First-principles data

compound & space group & case & method & remark & density of states within about 0.2 eV of the Fermi level [states/eV per atom] \\
\hline
Ru$_{2}$NiAl$_{3}$ & #65 & (010)-oriented surface, 6.2 Å film & PBEsol & - & 0.575 \\
WGeSi & #107 & (110)-oriented surface, 11.5 Å film & SCAN & doubtful & 0.538 \\
C54 TiSi2 & Fddd & (010) surface, 6.1 Å film & PBEsol & - & 0.611 \\
W4Re & C2/m & (100) surface, 6.5 Å film & PBE & - & 1.133 \\
orthorhombic copper germanium selenide & - & (100)-oriented surface, 6.0 Å film & PBE+D3(BJ) & - & 0.383 \\
Ni$_{2}$GeSi & #11 & - & r2SCAN & - & 0.291 \\
SnPtSe4 & C2/m & - & optB88-vdW & - & 0.134 \\
PtSeTe & #8 & (010)-oriented surface, 7.8 Å film & PBEsol & - & 0.558 \\